Calculated properties

Task: estimate the r2SCAN+rVV10 result for an N atom (in C9H24HfN3; bonded to 2 C and Hf; one of 3 alike) of the adsorbed product of the step O-H* + Hf(NEtMe)4 → O-Hf(NEtMe)3* + HNEtMe on hydroxylated α-Al2O3(0001), with 15.3 bridging OH per nm² (coverage 0.73 per nm²) (remark: the product may have lower forms).
Answer: minimum N–C bond length 1.44 angstrom, longest N–C bond 1.45 angstrom, d_N-Hf 2.06 angstrom and vertical offset Δz from the highest non-H atom of the pre-adsorption surface 2.9 angstrom

Task: estimate the r2SCAN+rVV10 result for an N atom (bonded to 3 C; one of 2 alike) of intact adsorbed 1,3-dimethylimidazol-2-ylidene on amorphous HfO2 surface with OH at an areal density of 6.7 nm⁻² (adsorbed at an areal density of 0.84/nm²) (remark: one small patch, and a learned potential made the glass).
Answer: minimum N–C bond length 1.36 angstrom, longest N–C bond 1.45 angstrom and vertical offset Δz from the highest non-H atom of the pre-adsorption surface -0.1 angstrom